| compound | case | method | remark | Cl-Cl distance at the transition state (a bond that the reaction breaks) [Å] | lower bound on the transition state's imaginary frequency [cm-1] |
|---|---|---|---|---|---|
| β-Si3N4(0001) with 6.0 Cl and 6.0 NH per nm² | etch step Cl2(g) → Cl (near the surface, with no covalent bond to it) + Cl (on the site's own Si), with the surface's Si-Cl parted, which frees Cl, where Cl isn't free, but shares its unpaired electron with Cl, 2.6 Å away (the first reaction of Cl2 near the Si-N back bond (to *N) of (*N)2(*NH)SiCl), 1.50 nm² cell | r²SCAN+rVV10 | its electronic state is in doubt | 3.56 | 78 |